First-principles data

formula  symmetry  theory  m_e* [m0]
cubic BaY₂O₄  Fd3̄m  DFT (r2SCAN)  0.49
monoclinic Li₂CuF₅  C2/c  DFT (r2SCAN)  10.00